Computed values

GGA-PBE predicts that a 2D slab of GeScSbTe$_4$ (remark: doubtful) has an IP of 3.5 eV.